First-principles data

HSE06 (partly with r²SCAN force constants) + T-matrix and Boltzmann transport run on wurtzite ZnO, Ba atom occupying a Zn lattice site, 1 × 10²⁰ neutral defects per cubic centimeter (remark: the same calculation in r2SCAN missed its lab check; the longest shear waves are probably too slow) finished: avg. phonon-defect scattering rate (ΔM only, f = 0.5 THz) = 0.014 ns⁻¹, avg. phonon-defect scattering rate (ΔM only, f = 1 THz) = 0.24 ns⁻¹
HSE06 (partly with r²SCAN force constants) + T-matrix and Boltzmann transport run on rhombohedral ZnInGaO4 (space group #160), P atom occupying a Ga lattice site, ordered host, 1×10²⁰ defects per cm³ in charge state +2, excluding free-carrier scattering (remark: the same calculation in r2SCAN missed its lab check on dopants that give free carriers; the real, disordered material conducts heat much less well) finished: avg. phonon-defect scattering rate (ΔM only, f = 1.5 THz) = 0.14 ns⁻¹
PBEsol (partly with r²SCAN force constants) + T-matrix and Boltzmann transport run on zincblende GaSb, Mn atom occupying a Ga lattice site, q = -1, S = 5/2, without phonon–carrier scattering, n_def = 1×10²⁰ cm⁻³ (remark: the same calculation in r2SCAN missed its lab check on dopants that give free carriers; leaves out scattering by the defect's spin or reorientation; the host's gap nearly or wholly closes in this functional) finished: avg. phonon-defect scattering rate (ΔM only, f = 0.5 THz) = 0.0010 ns⁻¹, avg. phonon-defect scattering rate (ΔM only, f = 1 THz) = 0.028 ns⁻¹, avg. phonon-defect scattering rate (ΔM only, f = 1.5 THz) = 0.57 ns⁻¹, avg. phonon-defect scattering rate (ΔM only, f = 2 THz) = 0.91 ns⁻¹, avg. phonon-defect scattering rate (ΔM only, f = 3 THz) = 0.14 ns⁻¹
PBEsol (partly with r²SCAN force constants) + T-matrix and Boltzmann transport run on wurtzite InN (space group P63mc), La on In's site, neutral, 1e20 defects/cm³ (remark: the same calculation in r2SCAN missed its lab check; the host's gap nearly or wholly closes in this functional) finished: avg. phonon-defect scattering rate (ΔM only, f = 0.5 THz) = 0.00097 ns⁻¹, avg. phonon-defect scattering rate (ΔM only, f = 1 THz) = 0.017 ns⁻¹, avg. phonon-defect scattering rate (ΔM only, f = 1.5 THz) = 0.10 ns⁻¹, avg. phonon-defect scattering rate (ΔM only, f = 2 THz) = 0.48 ns⁻¹, avg. phonon-defect scattering rate (ΔM only, f = 3 THz) = 3.4 ns⁻¹, avg. phonon-defect scattering rate (ΔM only, f = 4 THz) = 3.1 ns⁻¹